Computed values

When the B_Si–H complex near the interface between SiO2 and the polar faces of 4H-SiC (3.7 Å into the 4H-SiC from interface 1, the Si face, (0001), of 4H-SiC against SiO2) is calculated with DFT-HSE06 (remark: one site in one model), the net spin magnetic moment in charge state -1 is 1 Bohr magnetons and the largest local magnetic moment by Hirshfeld analysis, on B, charge state -1 is 0.18 Bohr magnetons.

We ran DFT-HSE06 on N_O with added F near the a-SiO2/a-InGaZnO4 interface (6.5 Å into the amorphous InGaZnO4 from interface 1) (remark: one site in one model; its depth differs with its charge) and found that its net spin magnetic moment in charge state 0 is 0.00 Bohr magnetons.

When Hf on Si's site near the interface of pseudomorphic Si0.75Ge0.25 on Si(001) (2.1 Å into the Si0.75Ge0.25 from interface 1, at a site bonded to 4 Si) is calculated with DFT-HSE06 (remark: one site in one model), the net spin magnetic moment in charge state +2 is 0.00 Bohr magnetons, the Hf–Si bond length, the shortest bond of the Hf atom, in charge state +2 is 2.569 angstrom and the Q(Hf) from IAO analysis, charge state +2 is 0.58 e.

When an O vacancy with added H near the interface of orthorhombic HfO2(100) on amorphous SiO2 (0.7 Å into the orthorhombic HfO2 from interface 1) is calculated with DFT-HSE06 (remark: one site in one model), the net spin magnetic moment in charge state 0 is 1 Bohr magnetons, the H–Hf bond length, the shortest bond of the H atom, in charge state 0 is 1.975 angstrom, the Q(H) from IAO analysis, charge state 0 is -0.29 e and the largest local magnetic moment by Hirshfeld analysis, on Hf, charge state 0 is 0.39 Bohr magnetons.

We ran DFT-HSE06 on near-interface V_O, SiO2 on the polar faces of Al0.25Ga0.75N (1.8 Å into the amorphous SiO2 from interface 2, the N face, (000-1), of Al0.25Ga0.75N against SiO2, at a site bonded to 1 Ga + 1 Si) (remark: one site in one model) and found that its net spin magnetic moment in charge state 0 is 0.00 Bohr magnetons and its shortest Si-Ga distance across the vacancy in charge state 0 is 2.49 angstrom.

When V_Ga near the SiO2/GaN(1-100) interface (6.2 Å into the GaN from interface 2, at a site bonded to 4 N) is calculated with DFT-HSE06 (remark: one site in one model), the net spin magnetic moment in charge state -3 is 0.00 Bohr magnetons and the smallest N-N interatomic distance across the vacant site (charge state -3) is 3.43 angstrom.

We ran DFT-HSE06 on a Si dangling bond (backed by three Si, a centre of the Pb family) with added Cl near the interface of Si0.75Ge0.25(110)/SiO2 interface with Si0.75Ge0.25 pseudomorphically strained to Si (0.8 Å into the Si0.75Ge0.25 from interface 2) (remark: one site in one model) and found that its net spin magnetic moment in charge state 0 is 0.00 Bohr magnetons, its Cl–Si bond length, the shortest bond of the Cl atom, in charge state 0 is 2.043 angstrom and its Q(Cl) from IAO analysis, charge state 0 is -0.24 e.

When a single Ge vacancy in the near-interface region of Al2O3 on (001)-oriented Ge (4.7 Å into the Ge from interface 1, the upper (001) face of Ge against Al2O3, at a site bonded to 4 Ge) is calculated with DFT-HSE06 (remark: one site in one model), the net spin magnetic moment in charge state +1 is 1 Bohr magnetons, the smallest Ge-Ge interatomic distance across the vacant site (charge state +1) is 3.30 angstrom and the largest local magnetic moment by Hirshfeld analysis, on Ge, charge state +1 is 0.34 Bohr magnetons.

We ran DFT-HSE06 on Nb on In's site in free-standing monolayer InSe (remark: such sites, shapes and spins missed their lab check) and found that its total spin magnetization for charge state 0 is 2 Bohr magnetons, its shortest Nb–Se interatomic distance at charge 0 is 2.53 angstrom, its Bader (QTAIM) charge of the Nb atom, q = 0 is 1.27 e, its total spin magnetization for charge state -1 is 3 Bohr magnetons, its shortest Nb–Se interatomic distance at charge -1 is 2.55 angstrom and its Bader (QTAIM) charge of the Nb atom, q = -1 is 1.08 e.

We ran DFT-HSE06 on F-decorated O vacancy near the interface of amorphous Al2O3 on amorphous SiO2 (1.7 Å into the amorphous SiO2 from interface 1) (remark: one site in one model) and found that its net spin magnetic moment in charge state +1 is 0.00 Bohr magnetons, its F–Si bond length, the shortest bond of the F atom, in charge state +1 is 1.568 angstrom and its Q(F) from IAO analysis, charge state +1 is -0.52 e.

We ran DFT-HSE06 on substitutional N on an O site near the amorphous Al2O3/amorphous InGaZn4O7 interface (6.4 Å into the amorphous InGaZn4O7 from interface 1, at a site bonded to 1 Ga + 1 In + 2 Zn) (remark: one site in one model) and found that its net spin magnetic moment in charge state 0 is 1 Bohr magnetons, its N–Ga bond length, the shortest bond of the N atom, in charge state 0 is 1.984 angstrom, its Q(N) from IAO analysis, charge state 0 is -0.82 e and its largest local magnetic moment by Hirshfeld analysis, on N, charge state 0 is 0.68 Bohr magnetons.

We ran DFT-HSE06 on an N dangling bond (backed by two Si) with added F near the interface of Si3N4 on the polar faces of GaN (1.8 Å into the amorphous Si3N4 from interface 2, the N face, (000-1), of GaN against Si3N4) (remark: one site in one model) and found that its net spin magnetic moment in charge state +1 is 1 Bohr magnetons, its F–N bond length, the shortest bond of the F atom, in charge state +1 is 1.447 angstrom, its Q(F) from IAO analysis, charge state +1 is -0.23 e and its largest local magnetic moment by Hirshfeld analysis, on N, charge state +1 is 0.76 Bohr magnetons.